Simulation summary

When the (100) face of Co-Ni compound Co$_{8}$Ni [I4/mmm] is calculated with r²SCAN, the surface energy σ is 2.66 J/m^2.

When the (011) face of yttrium copper selenide YCuSe$_{2}$ [Pnma] is calculated with r²SCAN, the surface energy σ is 0.47 J/m^2.

When the (210) face of ZnCu$_{2}$SiSe$_{2}$S$_{2}$ [C2] is calculated with r²SCAN, the surface energy σ is 0.52 J/m^2.

When the (331) surface of La2Te2O7 [Fd-3m] is calculated with r²SCAN (remark: perhaps lowered by a distortion), the surface energy σ is 0.16 J/m^2.

We ran r²SCAN on the (110) face of zirconium copper silicide ZrCu$_{2}$Si$_{2}$ [I4/mmm] and found that its surface energy σ is 1.58 J/m^2.

We ran r²SCAN on the (100) surface of Zn8(NH2)3(OH)2F11 [Pm] and found that its surface energy σ is 0.37 J/m^2.

When the (011) surface of MnP-type IrSi [Pnma] is calculated with r²SCAN, the surface energy σ is 1.67 J/m^2.

We ran r²SCAN on the (101) surface of ThIr4Pt8 [I4/mmm] and found that its surface energy σ is 1.77 J/m^2.

We ran r²SCAN on the (100) face of cesium germanide Cs$_{5}$Ge$_{3}$ [C2] and found that its surface energy σ is 0.11 J/m^2.

We ran r²SCAN on the (112) face of Mg-Au-Ga compound MgAuGa [Pnma] and found that its surface energy σ is 0.90 J/m^2.

We ran r2SCAN+U on the (211) surface of Cu6SnO8 [Fm-3m] (remark: may be polar) and found that its surface energy σ is 1.28 J/m^2.

We ran r²SCAN on the (100) surface of ZnSc2Se4 [Pnma] and found that its surface energy σ is 0.57 J/m^2.

We ran r²SCAN on the (10-10) face of magnesium oxide MgO [P6$_{3}$/mmc] and found that its surface energy σ is 1.64 J/m^2. As measured, MgO (Fm-3m) has a surface energy of 1.2 J/m² (single crystal, solid-vapour).

When the (01-11) face of calcium gallium silicide CaGa$_{2}$Si$_{2}$ [P-3m1] is calculated with r²SCAN, the surface energy σ is 0.56 J/m^2.

We ran r²SCAN on the (010) face of HfCr$_{7}$Zn$_{23}$GeN$_{32}$ [Cm] (non-spin-polarized) and found that its surface energy σ is 1.85 J/m^2.

We ran r2SCAN+rVV10 on the (10-10) face of La-Th compound La$_{2}$Th [P6/mmm] and found that its surface energy σ is 1.08 J/m^2.

We ran r²SCAN on the (111) face of Sr-Rh-Ga compound Sr$_{5}$Rh$_{6}$Ga$_{6}$ [Im-3m] and found that its surface energy σ is 0.87 J/m^2.

When the (10-14) face of sodium scandium zirconium sulfide Na$_{3}$Sc$_{8}$Zr$_{3}$S$_{16}$ [R3m] is calculated with PBEsol, the surface energy σ is 0.57 J/m^2.

When the (011) face of TlCd$_{2}$O$_{5}$B [Pbam] is calculated with r²SCAN, the surface energy σ is 0.91 J/m^2.

We ran r2SCAN+rVV10 on the (001) face of cesium copper hafnium telluride CsCuHfTe$_{3}$ [Cmcm] and found that its surface energy σ is 0.40 J/m^2.

We ran r²SCAN on the (010) face of iron cobalt silicide FeCoSi$_{2}$ [P2$_{1}$] and found that its surface energy σ is 2.15 J/m^2.

When the (100) face of La$_{3}$CTe [Pm-3m] is calculated with r2SCAN+rVV10, the surface energy σ is 0.57 J/m^2.

When the (110) face of scandium tantalum nitride Sc$_{2}$TaN$_{2}$ [P4/nmm] is calculated with r²SCAN, the surface energy σ is 1.59 J/m^2.

When the (211) face of B2 ZnAu is calculated with r²SCAN, the surface energy σ is 0.93 J/m^2.